First-principles data

According to LDA, a nanosheet of HfSe<sub>4</sub>Te (P2/m, No. 10) (3 ML) has a calculated smallest direct gap of 0.899 eV.